Computed values

In experiments on Rb2Te (phase not stated), the density is 3.62 g/cm³ (pycnometric). With PBE, we obtain for antifluorite Rb<sub>2</sub>Te a ρ<sub>calc</sub> of 3.11 g cm⁻³ and an atomization energy per atom of 2.33 eV per atom. Calculations on monoclinic SrMnO<sub>2</sub> [P2<sub>1</sub>/m] with r2SCAN+U yield a mean atomic volume of 14.2 Å³ per atom. With PBE, we obtain for Ta<sub>2</sub>GaC MAX phase [P6<sub>3</sub>/mmc] a ΔE<sub>f</sub> of -0.52 eV per atom. With r2SCAN, we obtain for orthorhombic MgFeScS<sub>4</sub> [Imma] a ρ<sub>calc</sub> of 2.99 g cm⁻³, a decomposition energy ΔE<sub>d</sub> (compound minus competing phases) of 69 meV atom⁻¹ and an atomization energy per atom of 4.57 eV per atom.